Simulation summary

At the DFT (LDA) level, ZrP2O6H2 (space group P-3m1) (-0.8% biaxial strain in the (0001) plane) (remark: doubtful) shows a harmonic average of the effective mass of holes over crystal directions of 1.833 mₑ.
At the DFT-r2SCAN level, Be3Zn3S4Te2 (space group #156) shows a harmonic average of the effective mass of holes over crystal directions of 0.371 mₑ.
At the DFT-PBEsol level, inverse spinel Mg2TiO4 (space group #74) (-3% isotropic strain within the (010) plane) (remark: doubtful) shows a harmonic average of the effective mass of holes over crystal directions of 1.583 mₑ.
At the MN12-L level, MgWN2 (space group P63/mmc) (+2% biaxial strain in the (0001) plane) shows a harmonic average of the effective mass of holes over crystal directions of 0.359 mₑ.
According to DFT-PBEsol, CsYHgSe3 (space group #63) (under uniaxial strain of +1.5% in the [010] direction, other dimensions fixed) has a harmonic average of the effective mass of holes over crystal directions of 0.395 mₑ, a strain energy per atom of 0.610 meV per atom and a uniaxial stress (tension positive) of 0.470 GPa.
According to optPBE-vdW, In3Al2P5 (space group R3m) has a harmonic average of the effective mass of holes over crystal directions of 0.245 mₑ.
According to DFT-PBEsol, ordered PbS0.4Se0.4Te0.2 (space group #160) (remark: doubtful: the gap is so narrow that the bands may be inverted) has a harmonic average of the effective mass of holes over crystal directions of 0.106 mₑ.
According to DFT (LDA), Ca2Al2Te5 (space group #164) has a harmonic average of the effective mass of holes over crystal directions of 0.412 mₑ.
According to TASK, B3P2As (space group #156) has a harmonic average of the effective mass of holes over crystal directions of 0.219 mₑ.
At the vdW-DF level, PbZrSi2O7 (space group #5) (remark: doubtful) shows a harmonic average of the effective mass of holes over crystal directions of 1.832 mₑ.
According to MGGAC, SnSi4O9 (space group #5) (under an applied pressure of 1.5 GPa) (remark: doubtful) has a harmonic average of the effective mass of holes over crystal directions of 2.550 mₑ.
According to TASK, ordered Sb2S0.5Se1.5Te (space group #160) (-3% biaxial strain in (0001), no Poisson relaxation) has a harmonic average of the effective mass of holes over crystal directions of 0.256 mₑ.
At the DFT-PBEsol level, Pb4SrTe5 (space group #166) (-0.8% isotropic strain within the (0001) plane) shows a harmonic average of the effective mass of holes over crystal directions of 0.162 mₑ, a strain energy per atom of 0.811 meV per atom and an average in-plane normal stress (+ tensile, − compressive) of -0.468 GPa.
According to r2SCAN+D3(BJ), C26H12Se8 (space group P-1) (remark: doubtful) has a harmonic average of the effective mass of holes over crystal directions of 2.818 mₑ.
According to DFT-PBEsol, Ag3LaGa2O6 (space group #12) (under uniaxial strain of +2% in the [100] direction) has a harmonic average of the effective mass of holes over crystal directions of 1.414 mₑ, a strain energy per atom of 2.356 meV per atom and a uniaxial stress (tension positive) of 2.736 GPa.
At the TASK level, Tl3WO3F3 (space group #146) (under an applied pressure of 8 GPa) shows a harmonic average of the effective mass of holes over crystal directions of 1.761 mₑ.
According to rev-vdW-DF2, Mo2S2SeTe (space group P3m1) has a harmonic average of the effective mass of holes over crystal directions of 1.073 mₑ.
At the DFT-PBEsol level, LiLa2FeO6 (space group #148) (under uniaxial strain of -1.5% in the [0001] direction) (remark: not the ground state) shows a harmonic average of the effective mass of holes over crystal directions of 1.090 mₑ, a highest spin magnetic moment among all atomic sites of 2.273 μ_B, a strain energy per atom of 1.723 meV per atom and a uniaxial stress (tension positive) of -3.177 GPa.
According to PBEsol+SOC, MgS2 (space group #205) (remark: doubtful) has a harmonic average of the effective mass of holes over crystal directions of 0.947 mₑ.
At the r2SCAN+rVV10 level, Sn2BiNbO6 (space group #146) (under uniaxial strain of +1.5% in the [11-20] direction) shows a harmonic average of the effective mass of holes over crystal directions of 0.606 mₑ, a strain energy per atom of 1.346 meV per atom and a uniaxial stress (tension positive) of 1.708 GPa.
According to DFT-r2SCAN, h-WO3 (space group #191) (+1.12% shear, axes [1-100] and [0001]) (remark: doubtful) has a harmonic average of the effective mass of holes over crystal directions of 1.839 mₑ.
According to r2SCAN+D3(BJ), H3Se2 (space group #1) (remark: doubtful) has a harmonic average of the effective mass of holes over crystal directions of 2.194 mₑ.
According to DFT (LDA), AlBiO3 (space group #12) has a harmonic average of the effective mass of holes over crystal directions of 1.814 mₑ.
According to DFT-PBEsol, SrPb2Te3 (space group P-3m1) has a harmonic average of the effective mass of holes over crystal directions of 0.231 mₑ.
At the HSE06+D3 level, C24H14N2O2S2 (space group #14) (remark: doubtful) shows a harmonic average of the effective mass of holes over crystal directions of 4.097 mₑ.
According to DFT-PBEsol, HfIn2F8 (space group C2/m) has a harmonic average of the effective mass of holes over crystal directions of 1.370 mₑ, a GH of 11.48 GPa, an E_Hill of 30.88 GPa, a Poisson's ratio (Hill) of 0.345 and a polycrystalline longitudinal sound velocity of 3.173 km s⁻¹.
According to r2SCAN+rVV10, ordered FeI2.5Br0.5 (space group #8) (remark: doubtful) has a harmonic average of the effective mass of holes over crystal directions of 0.614 mₑ.
At the DFT-r2SCAN level, LiZn2AlSe4 (space group #82) shows a harmonic average of the effective mass of holes over crystal directions of 0.446 mₑ, a GH of 25.29 GPa, an E_Hill of 65.58 GPa, an elastic stiffness constant C11 of 74.66 GPa and an elastic stiffness constant C12 of 43.81 GPa.
At the DFT-r2SCAN level, LaInHgS3 (space group #63) (under uniaxial strain of -1% in the [100] direction) shows a harmonic average of the effective mass of holes over crystal directions of 0.495 mₑ, a strain energy per atom of 0.301 meV per atom and a uniaxial stress (tension positive) of -0.310 GPa.
At the DFT-r2SCAN level, KAsZr2O6 (space group Amm2) (at 6 GPa) shows a harmonic average of the effective mass of holes over crystal directions of 1.849 mₑ.
At the DFT-PBEsol level, LaRhH6 (space group #166) shows a harmonic average of the effective mass of holes over crystal directions of 0.392 mₑ, a GH of 47.49 GPa, an E_Hill of 116.7 GPa, an elastic stiffness constant C11 of 152.4 GPa and an elastic stiffness constant C12 of 40.18 GPa.
At the DFT-r2SCAN level, Mg2ZrPbO6 (space group #146) (remark: doubtful) shows a harmonic average of the effective mass of holes over crystal directions of 2.046 mₑ.